Sr2NiH5 in I4mm, neutral interstitial strontium, vs. pure elements, 32 atoms/cell by AM05 (remark: doubtful: it includes the strain energy of another functional's geometry) => E_f 2.02 eV
InGaAl5P7 in R3m, neutral P vacancy (site 4 of 7), 42-atom cell, from the pure elements by r2SCAN+D3(BJ)-ATM (remark: doubtful: it includes the strain energy of another functional's geometry) => E_f 4.86 eV
La2Ir3Ga in R-3m, neutral La vacancy, 24-atom cell, from the pure elements by optB88-vdW (remark: doubtful: it includes the strain energy of another functional's geometry) => E_f 2.15 eV
AuCu3-type UPb3, neutral lead on the uranium site, supercell of 32 atoms, under uranium-rich conditions by HSE06 hybrid DFT (remark: not the ground state; doubtful: it includes the strain energy of another functional's geometry) => E_f 1.81 eV
Hf4ZrTiN6 in P3, neutral hafnium monovacancy (site 1 of 2), vs. pure elements, 36 atoms/cell by DFT (PBEsol) => E_f 4.01 eV
In8Te3Se4S in Pm, neutral oxygen interstitial, vs. pure elements, 32 atoms/cell by MACE-MPA-0+D3(BJ) (machine-learned potential) => E_f -2.02 eV
Ca2Pt7CuP3 in I-4m2, neutral calcium monovacancy, vs. pure elements, 26 atoms/cell by r2SCAN+SOC (remark: doubtful: it includes the strain energy of another functional's geometry) => E_f 4.09 eV
Au4GeP10 in R3m, neutral P-on-Au antisite (4-fold site), 30-atom cell, from the pure elements by LAK (remark: doubtful: it includes the strain energy of another functional's geometry) => E_f 3.65 eV
Ag5Cu4 in P-3m1, neutral N interstitial, 36-atom cell, Cu-rich by HSE06 hybrid DFT (remark: doubtful: it includes the strain energy of another functional's geometry) => E_f 1.59 eV
Zr4AuGaN2 in P-6m2, neutral gallium monovacancy, vs. pure elements, 32 atoms/cell by r2SCAN meta-GGA => E_f 2.96 eV
CuInAl4O8 in F-43m, neutral aluminum monovacancy, vs. pure elements, 28 atoms/cell by r2SCAN meta-GGA => E_f 7.62 eV
Ti4As3 in I-43d, neutral titanium monovacancy, supercell of 28 atoms, under arsenic-rich conditions by DFT (PBEsol) => E_f -0.07 eV